DFT results

Formula, Case, Functional, Remark, Result
bare (-111) surface of monoclinic HfO2, "reaction WCl5 → WCl4* + Cl* (dissociative adsorption), lateral cell area of 1.31 nm²", transition-state theory on ωB97M-V//r²SCAN+rVV10, r2SCAN+rVV10 missed its lab check on barriers, "log k (base 10, s⁻¹) referenced to the adsorbed state, T = 100 °C 6.4; log k (base 10, s⁻¹) referenced to the adsorbed state, T = 200 °C 7.7; log k (base 10, s⁻¹) referenced to the adsorbed state, T = 300 °C 8.6; log k (base 10, s⁻¹) referenced to the adsorbed state, T = 400 °C 9.2"
"hydroxylated α-cristobalite SiO2(101) (single silanols, 4.9 OH/nm²)", "reaction O-Ge(OMe)3* + H2O → O-Ge(OH)(OMe)2* + MeOH (co-reactant's ligand exchange; following O-H* + Ge(OMe)4 → O-Ge(OMe)3* + MeOH; the grafted Ge is bonded to one O of the surface), lateral cell size 1.63 nm²", transition-state theory on HSE06-D3(BJ)//r²SCAN+rVV10 with a ωB97M-V cluster correction, r2SCAN+rVV10 missed its lab check on barriers; a higher saddle may lie on the way; this method's largest rise lies between other states, decadic logarithm of the unimolecular rate constant (s⁻¹) for reaction of the adsorbed complex at 300 °C 5.6; decadic logarithm of the unimolecular rate constant (s⁻¹) for reaction of the adsorbed complex at 400 °C 6.6
"β-Si3N4(0001) (NH2: 6.0/nm², NH: 6.0/nm²)", "reaction N-Ti(NH2)(NMe2)2* + NH3 → N-Ti(NH2)2(NMe2)* + HNMe2 (co-reactant's ligand exchange; following N-H* + Ti(NMe2)4 → N-Ti(NMe2)3* + HNMe2 and then N-Ti(NMe2)3* + NH3 → N-Ti(NH2)(NMe2)2* + HNMe2; the grafted Ti is bonded to one NH of the surface), lateral cell size 1.50 nm²", transition-state theory on r²SCAN+rVV10, this method missed its lab check on barriers, decadic logarithm of the unimolecular rate constant (s⁻¹) for reaction of the adsorbed complex at 300 °C 5.0; decadic logarithm of the unimolecular rate constant (s⁻¹) for reaction of the adsorbed complex at 400 °C 6.1
bare Si(111)-(2×2) surface with adatoms, "reaction GeH3SiH3(g) → GeH3* + SiH3* (dissociative adsorption; GeH3 goes to the Si adatom and SiH3 to the Si rest atom) at an adatom and the nearest rest atom (bare Si and bare Si), lateral cell area of 1.54 nm²", transition-state theory on r²SCAN+rVV10, this method missed its lab check on barriers, "log k (base 10, s⁻¹) referenced to the adsorbed state, T = 800 °C 9.4; log k (base 10, s⁻¹) referenced to the adsorbed state, T = 1000 °C 9.7"
hydroxylated α-Al2O3(0001) slab carrying 15.3 bridging OH groups per square nanometre, "reaction O-H* + ZnMe2 → O-ZnMe* + CH4 (first ligand exchange), lateral cell size 1.37 nm²", transition-state theory on r²SCAN+rVV10, this method missed its lab check on barriers, decadic logarithm of the unimolecular rate constant (s⁻¹) for reaction of the adsorbed complex at 300 °C 7.2; decadic logarithm of the unimolecular rate constant (s⁻¹) for reaction of the adsorbed complex at 400 °C 8.1
"Ge(001)-(2×1):H surface, apart from the reacting sites", "reaction SiH2CH3* + H* → SiH2* + CH4(g) (elimination from an adsorbed fragment; the group's CH3 leaves with the other site's H) at neighbouring atoms of two dimers in one row (Ge-SiH2CH3 and Ge-H), lateral cell area of 2.56 nm²", transition-state theory on r²SCAN+rVV10, "not checked against measurements; a lower path may exist; a spin crossing wasn't calculated; a state with two lone dangling bonds may have a lower, spin-polarized form", log10(k/s⁻¹) at 300 °C -8.8; log10(k/s⁻¹) at 400 °C -5.6; log10(k/s⁻¹) at 500 °C -3.3
clean Al0.25Ga0.75N(0001) with N adatoms, "reaction 2 N (adatoms) → N2(g) (desorption of a group V dimer) at two adatoms in neighbouring hollows (bare N and bare N), not counting the cost of moving one adatom there from the 2×2 pattern, 1.04 nm² cell", transition-state theory on RPBE//r²SCAN+rVV10, not checked against measurements; a higher saddle may lie on the way; a spin crossing wasn't calculated; its electronic state is in doubt; one random arrangement of the alloy, log10(k/s⁻¹) at 700 °C 2.0; log10(k/s⁻¹) at 900 °C 4.0; log10(k/s⁻¹) at 1100 °C 5.4
Nb(110) with a terrace F coverage of 7.3 nm⁻², "etch step *NbOF + *F → NbOF2(g) (the Nb is an adatom, and takes F from the terrace), A = 1.23 nm² per surface cell", transition-state theory on r²SCAN+rVV10, not checked against measurements; a higher saddle may lie on the way; a structure isn't fully relaxed; its electronic state is in doubt; the products lie above the transition state, log10(k/s⁻¹) for barrier crossing at 25 °C 3.7; log10(k/s⁻¹) for barrier crossing at 250 °C 8.0; log10(k/s⁻¹) for barrier crossing at 600 °C 10.3
otherwise unpassivated Si(001)-(2×1) with Ge in the topmost layer, "reaction SiHCl* → SiCl* + H* (decomposition of an adsorbed fragment; the group's H moves to a surface Ge atom that is bonded to its site) bridging neighbouring atoms of two dimers in one row (Ge and Ge), lateral cell area of 2.36 nm²", transition-state theory on RPBE//r²SCAN+rVV10, r2SCAN+rVV10 missed its lab check on barriers; the reference surface relaxed to a lower form, log10(k/s⁻¹) at 400 °C 7.4; log10(k/s⁻¹) at 600 °C 8.8; log10(k/s⁻¹) at 800 °C 9.7; log10(k/s⁻¹) at 1000 °C 10.3
bare bixbyite Y2O3(111) slab, "etch step *OH + *OH → *O + H2O(g) (H2O forming from OH and a neighbouring OH; once the site has reacted with 2 HCl), 1.94 nm² slab model", transition-state theory on r²SCAN+rVV10, not checked against measurements; the initial surface may have a lower form; the products lie above the transition state; the saddle may be that of another motion, log10 of the barrier-crossing rate constant in s⁻¹ at 25 °C -24.3; log10 of the barrier-crossing rate constant in s⁻¹ at 250 °C -8.1; log10 of the barrier-crossing rate constant in s⁻¹ at 600 °C 0.5